crystal & space group & functional & result \\
\hline
BiPdTe & P3m1 & r2SCAN+rVV10 & atomic volume 25.5 Å³ per atom \\
CsCuO & Cmcm & HSE06 hybrid DFT & computed direct band gap 2.25 eV \\
NaSCN & Pmn21 & r2SCAN meta-GGA & static k value 4.9 \\
NaOsCl6 & R-3 & time-dependent LDA & energy of the dominant peak in the electron energy-loss spectrum from time-dependent DFT 22.4 eV \\
CsCuLa$_{2}$Se$_{4}$ & Cmcm & r2SCAN+rVV10 & 4ph scattering rate Γ$_{4ph}$ normalised by the total rate for heat-carrying modes at room temperature (BTE with r2SCAN force constants) 11 %; lattice contribution to the thermal conductivity at room temperature, maximized over direction (Boltzmann equation, r2SCAN functional) 2.58 W/(m·K) \\
Al$_{4}$Ga$_{2}$H$_{4}$Li$_{5}$ & R$\bar{3}$m & a learned potential, which relaxed it where DFT didn't & MLIP-optimized volume 12.04 Å³ per atom; energy of formation from structural optimisation using only a machine-learning force field -0.257 eV/atom; ML-predicted energy above hull at the ML-relaxed geometry 47 meV atom⁻¹ \\
MoO$_{4}$Zn & Fd$\bar{3}$m & r2SCAN, averaged at 300 K & mean hole effective mass m$_{h}$* 2.29 m0 \\
Br$_{3}$FNaSb & P$\bar{1}$ & HSE06, on the structure from r2SCAN & ε$_{∞}$ (HSE06) 3.62 \\